{"compound": "InF3 surface with (01-12) orientation", "system": "reaction In* + F* + Ga(NMe2)3(g) → In(NMe2)* + GaF(NMe2)2(g) at a top In atom (originally bonded to 6 F), 1.17 nm² cell", "method": "rev-vdW-DF2//r²SCAN+rVV10", "remark": "not checked against measurements", "reaction energy of the ligand uptake step [eV]": -0.51}
{"compound": "gas-phase reaction AlH2F → AlH + HF", "method": "CCSD(T)//PBE0-D3(BJ)", "remark": "not checked against measurements", "enthalpy of reaction at 298 K [kJ/mol]": 297.0}
{"compound": "sinoite (Si2N2O)", "system": "Cu on the Si site, in its lowest form at each charge", "method": "DFT (r2SCAN)", "remark": "the supercell may bias an open shell's anisotropy; not checked against measurements", "minimum principal component of the elastic dipole tensor, charge state -2, Fermi level at the valence band maximum (positive for expansion) [eV]": 8.5, "intermediate principal value of the elastic dipole tensor (positive = expansive) for charge state -2, Fermi level at the VBM [eV]": 10.9, "P_max(q = -2, E_F = E_VBM), largest eigenvalue of the elastic dipole tensor (positive = expansion) [eV]": 17.4}
{"compound": "InP", "space_group": "F-43m", "system": "in shear on (110) along [1-10], other stresses relaxed", "method": "DFT (r2SCAN)", "Cauchy shear stress at 42% shear strain [GPa]": 5.84, "Cauchy shear stress at 45.5% shear strain [GPa]": 5.98, "Cauchy shear stress at 49% shear strain [GPa]": 6.03, "Cauchy shear stress at 52.5% shear strain [GPa]": 5.96, "Cauchy shear stress at 56% shear strain [GPa]": 5.47}
{"compound": "the gas-phase dissociative electron attachment e⁻ + CrO2F2 → CrO2F + F⁻", "method": "ωB97M-V//ωB97X-D3(BJ)", "remark": "not checked against measurements; unsure, as CCSD(T) disagrees; the double hybrid and the other functionals disagree", "thermochemical onset at 0 K [eV]": 0.73}
{"compound": "baddeleyite-type HfO2", "system": "Si on the Hf site, net spin 0 μB at charge 0 and 1 μB at charge -1, in a metastable form at charge 0", "method": "hybrid DFT (HSE06)", "trap level E_t − E_v (0/-) [eV]": 4.70, "trap depth E_c − E_t (0/-) [eV]": 1.02}
{"compound": "neutral P atom interacting with a neutral Ge atom in vacuum", "system": "lowest electronic state found, spin-unrestricted", "method": "scalar-relativistic r²SCAN", "expectation value of the total spin-squared operator S² at r = 1.8 Å": 0.76, "expectation value of the total spin-squared operator S² at r = 2 Å": 0.76}
{"compound": "full-Heusler Ni2NbGa", "system": "r2SCAN structure", "method": "r²SCAN + Boltzmann transport with a constant mean free path", "remark": "this method missed its lab check; the lattice has imaginary phonons at 295 K in one or more functionals", "apparent charge-carrier density from the modulus of the mean Hall constant at 295 K [×10²² cm⁻³]": 2.08, "Hall mobility μ_H at 295 K per nanometer of mean free path [cm²/Vs]": 2.40}
{"compound": "gaseous GeCl3(NHMe)", "system": "name: trichloro(methylamino)germane", "method": "ωB97M-V//ωB97X-D3(BJ)", "contribution of chlorine 3p atomic orbitals to the molecular orbital holding the excess electron in the relaxed anion [%]": 45, "contribution of germanium 4s atomic orbitals to the molecular orbital holding the excess electron in the relaxed anion [%]": 28, "contribution of germanium 4p atomic orbitals to the molecular orbital holding the excess electron in the relaxed anion [%]": 19, "r_rms (added-electron orbital, anion at its optimized geometry) [Å]": 2.2}
{"compound": "a-SiO2 with a surface OH coverage of 4.1 per nm²", "system": "Mo(CO)6 adsorbed on a full inhibitor layer of 1,2,4-triazole (bound by triazole + OH* → C2H2N3* + H2O; 3.4 per nm²), 1.45 nm² cell, gas at 10 Pa", "method": "transition-state theory on rev-vdW-DF2//r²SCAN+rVV10", "remark": "not checked against measurements; one patch of a glass that a learned potential made; the slab has a lower form; with estimated vibrations", "log10 of the equilibrium fractional coverage of the molecular (non-dissociated) precursor state at 250 °C, ignoring its reactions": -8.6}
{"compound": "Ti on W's site beside an adatom of H in free-standing monolayer 2H-WS2", "method": "hybrid DFT (HSE06)", "remark": "the same atoms are lower as another defect; the spin is unsure; such sites, shapes and spins missed their lab check", "overall spin moment when the charge is +1 [μ_B]": 2}
{"compound": "gas-phase dissociative electron attachment e⁻ + Nb(NtBu)Cl3 → NbCl3 + NtBu⁻", "method": "PBE0-D3(BJ)//ωB97X-D3(BJ)", "remark": "not checked against measurements; the double hybrid and the other functionals disagree", "thermochemical onset at 0 K [eV]": 5.29}
{"compound": "NiSi", "space_group": "Pnma", "system": "F substituting for Ni in an off-center position", "method": "RPBE", "remark": "not checked against measurements", "formation energy relative to the most stable F site in the extreme Ni-rich limit, where a native defect has zero formation energy [eV]": 1.88, "formation energy relative to the most stable F site in the extreme Si-rich limit, where a native defect has zero formation energy [eV]": 0.00, "formation energy relative to the most stable F site, at the midpoint of the chemical potential range [eV]": 0.00}
{"compound": "Be-alloyed rock-salt MgO containing 4 Be in place of Mg per 16 formula units", "system": "one quasi-random cell, (111) film clamped to the lattice of NbN, space group P1, pseudocubic axes a ≤ b ≤ c, single domain at 0 K and fixed strain", "method": "DFT (LDA)", "remark": "the same calculation in r2SCAN+rVV10 missed its lab check; the rock-salt cell is probably only metastable; the rock-salt cell is far from its ideal form; for one orientation of the dopants; r2SCAN+rVV10 misses the rise in permittivity seen in real (Be,Mg)O films", "Tr(ε_static)/3": 12.2, "out-of-plane ε(0)": 12.4, "zero-frequency relative permittivity along a": 6.16, "zero-frequency dielectric constant for E ∥ b": 7.14, "static k value in the c direction": 23.2}
{"compound": "Mo-substitutional Zn in freestanding ML 2H-MoS2", "method": "r²SCAN+rVV10", "remark": "such values missed their lab check", "trap level E_t − E_v (+/0) [eV]": 0.07, "trap depth E_c − E_t (+/0) [eV]": 1.70, "vacuum-referenced (+1/0) charge transition level [eV]": -6.09, "trap level E_t − E_v (0/-) [eV]": 0.94, "trap depth E_c − E_t (0/-) [eV]": 0.82, "vacuum-referenced (0/-1) charge transition level [eV]": -5.22}
{"compound": "reaction N(CH3)2* + HI* → HN(CH3)2* + I* on W(110)", "method": "harmonic transition-state theory on r²SCAN+rVV10//rev-vdW-DF2", "remark": "the same calculation in rev-vdW-DF2 missed its lab check on barriers", "200 °C forward rate constant per site at unit coverages, log10(k/s⁻¹)": 7.4, "300 °C forward rate constant per site at unit coverages, log10(k/s⁻¹)": 8.4, "400 °C forward rate constant per site at unit coverages, log10(k/s⁻¹)": 9.1, "log10 of the backward rate constant in site⁻¹ s⁻¹ at 300 °C and unit coverages": -5.4}
{"compound": "interstitial F at the Σ7 (321)[-111] symmetric tilt grain boundary in CsCl-type RuAl", "system": "1.0 solute atoms per nm²", "method": "r²SCAN + Landauer transport", "remark": "this method missed its lab check on pure metals' clean boundaries; may not be converged", "excess specific resistance relative to the clean boundary [fΩ m²]": -0.060, "RA [fΩ m²]": 1.06, "mean electron reflectance [%]": 59.1, "area-normalised Landauer conductance, G/A [×10¹⁵ S/m²]": 0.5584}
{"compound": "gas-phase dissociation BF3(NH3)⁺ (in loosely held pieces) → BF3 + NH3⁺", "method": "ωB97M-V//ωB97X-D3(BJ)", "remark": "not checked against measurements", "energy change on dissociation at 0 K [eV]": 0.31}
{"compound": "4-atom Ag cluster on bare W-terminated WC(0001)", "system": "lowest form found, unreacted with the surface", "method": "r²SCAN+rVV10", "remark": "this method missed its lab check; a larger cell may hold a lower, longer shape", "island binding energy per atom with respect to well-separated adatoms (> 0 if bound) [eV]": 0.02, "energy to remove one atom from the cluster as an isolated adatom [eV]": 0.12, "formation energy per atom with respect to bulk metal [eV]": 0.04, "E_b = (E_slab + n E_atom − E_cluster/slab)/n [eV]": 3.13, "energy required to break up into separate 2- and 2-atom clusters on the surface [eV]": 0.34}
{"compound": "first intermediate in the aqueous cleavage of the Si-O bond of Si(OH)F2-OSiH3 (a cluster model of SiO2) by two HF", "system": "3 further explicit waters, etchant at 1 mol/L, its parts already together, associative path; at this point: adduct", "method": "ωB97M-V/SMD//B3LYP-D4", "bond order (Wiberg) of the Si–O linkage to the departing fragment": 0.66, "IAO partial charge of the central Si [e]": 2.01, "IAO atomic charge on the departing O atom [e]": -1.01}
{"compound": "the aqueous cleavage of the Ga-N bond of Ga(OH)2(H2O)-NH2 (a cluster model of GaN) by acid hydrolysis with H3O⁺", "system": "3 further explicit waters, etchant at 1 mol/L, hydrolysis", "method": "ωB97M-V/SMD//B3LYP-D4", "remark": "this method missed its lab check; includes the metal's uptake of water; the metal may hold too few waters", "relative electronic energy of the pre-reactive complex (separated reactants set to zero) [kJ/mol]": -78.4, "electronic energy of the transition state relative to the separated reactants (Ga-N breaks and H transfer) [kJ/mol]": -28.2, "electronic energy of the post-reaction complex with respect to the separated reactants [kJ/mol]": -82.1}
{"compound": "an isolated pair of neutral Ca and Co atoms", "system": "lowest electronic state found, relative to the separate atoms", "method": "scalar-relativistic r²SCAN", "remark": "not checked against measurements", "interaction energy at a separation of 0.5 Å [eV]": 1018.7, "interaction energy at a separation of 0.6 Å [eV]": 534.3, "interaction energy at a separation of 0.7 Å [eV]": 287.1}
{"compound": "polar orthorhombic (Pca21) ZrO2 with Mg on 3.12% of the cation sites and compensating vacancies on 1.56% of the O sites", "system": "(001) film at -1% biaxial strain, one quasi-random Zr31MgO63 cell, single domain, axis 1 the long one and 3 along the polarization as counted from fluorite", "method": "DFT (r2SCAN)", "remark": "not checked against measurements", "stiffness matrix element C11 [GPa]": 379, "stiffness matrix element C22 [GPa]": 382, "stiffness matrix element C33 [GPa]": 392, "stiffness matrix element C23 [GPa]": 135, "stiffness matrix element C13 [GPa]": 115, "stiffness matrix element C12 [GPa]": 157}
{"compound": "Si32C16O48H32 supercell representing OSG (SiCOH) with one CH2 bridge per three oxygen bridges", "system": "reaction Si-C + NH3 → Si-NH2 + H-C of one molecule with one Si-C bond, at one 1.88 Å bond picked for a low transition state, with the attacked Si bonded to 1 O and 3 C, and the leaving C to 2 H and 2 Si at angles of 103°, 112° and 120° to the bond", "method": "rev-vdW-DF2 on r²SCAN+rVV10 geometries", "remark": "not checked against measurements; the glass is a bond-switching model", "initial-state energy (molecule next to the bond) referenced to the free gas and the bare glass [eV]": 0.78}
{"compound": "H_i in a-In-Ga-Zn-O (In:Ga:Zn = 1:3:6)", "system": "154-atom sample no. 2", "method": "DD-PBE0 + transition-state theory with r²SCAN prefactors", "remark": "a learned potential made the glass; the activation energy is too high, to judge by measurements", "E_a(D) of the defect (q = +1, 100–400 °C) [eV]": 1.29, "common logarithm of the pre-exponential diffusion constant D₀ in cm² s⁻¹, charge state +1, 100 to 400 °C": -0.6}
{"compound": "interstitial F at the (211) twin boundary in C11b MoSi2", "system": "one solute atom per 0.85 nm²", "method": "DFT (r2SCAN)", "remark": "not checked against measurements", "solute-induced change in the work of separation per solute atom in the Rice-Wang model, lowest-energy site on either fracture surface (negative = embrittling) [eV]": -3.64, "Δ(2γ_int), solute at its most stable site on either fracture surface [J/m^2]": -0.68, "E_seg^FS (interstitial in bulk MoSi2 → lowest-energy site on either fracture surface, negative = bound) [eV]": -6.71}
{"compound": "pristine C54-TiSi2(001)", "system": "reaction Ru(cymene)(chd) → Ru(cymene)* + chd* (with further changes of bonds; Ru(cymene)(chd) = (1,3-cyclohexadiene)(p-cymene)ruthenium), 1.57 nm² cell", "method": "r²SCAN+rVV10", "remark": "the slab has a lower form", "lower bound on the imaginary frequency of the transition state [cm-1]": 70}
{"compound": "amorphous Al2O3 with 7.2 OH per nm²", "system": "reaction Mo(CO)6 → Mo(CO)5* + CO at a full inhibitor layer of benzenethiol (bound by PhSH + OH* → C6H5S* + H2O; 2.7 per nm²), 1.11 nm² cell, gas at 10 Pa", "method": "transition-state theory on ωB97M-V//r²SCAN+rVV10", "remark": "not checked against measurements; an unconfirmed saddle; one patch of a glass that a learned potential made; the slab has a lower form; with estimated vibrations", "log10 of the site-normalised net rate (s⁻¹) at 150 °C, parallel reactions not considered": -21.8, "log10 of the site-normalised net rate (s⁻¹) at 250 °C, parallel reactions not considered": -17.7, "log10 of the site-normalised net rate (s⁻¹) at 350 °C, parallel reactions not considered": -14.9}
{"compound": "the gas-phase dissociative electron attachment e⁻ + SiMe2Et → SiMe2 + C2H5⁻", "method": "B2GP-PLYP-D3(BJ)//ωB97X-D3(BJ)", "remark": "not checked against measurements", "thermochemical onset at 0 K [eV]": 2.86}
{"compound": "Sc/F co-substituted polar orthorhombic ZrO2, Sc at 6.25% of the cation sublattice and F at 3.12% of the anion sublattice", "system": "stress-free, one quasi-random Zr30Sc2O62F2 cell, uniform polarization reversal with the polar and spacer layers swapping roles", "method": "HSE06 on r²SCAN+rVV10 geometries", "remark": "not checked against measurements; the band's highest image may be no saddle; may be too low, as this method's own top may lie elsewhere; another path to the same state is lower", "polarisation switching barrier [meV per formula unit]": 54.3}
{"compound": "wurtzite-type Al0.75Sc0.25N substituted with beryllium on 18.8% of the cation sites and compensating nitrogen vacancies on 6.25% of the nitrogen sites", "system": "stress-free, one quasi-random Al27Sc12Be9N45 cell", "method": "DFT-PBEsol", "remark": "not checked against measurements", "a lattice parameter [Å]": 3.251, "c-axis lattice parameter [Å]": 4.775}
{"compound": "rutile TiO2 with 2 Ga for Ti and 1 O vacancy in 8 formula units", "system": "lowest arrangement found, (001) film at 0% biaxial strain, space group Cm, the ideal rutile cell's axes a ≤ b, single domain at 0 K and fixed strain", "method": "r²SCAN+rVV10 with PBEsol's Born charges and ε∞", "remark": "this method missed its lab check; functionals disagree on whether it's polar; r2SCAN+rVV10 missed a lab check of how strain shifts anatase's soft mode; undoped rutile TiO2 comes out much too soft", "out-of-plane polarization change ΔP_⊥ under a field of 1 MV/cm applied in the softer sense [μC/cm2]": 4.86, "volumetric energy storage density (ESD) at 1 MV/cm across the film thickness in the softer bias polarity [J/cm³]": 2.43}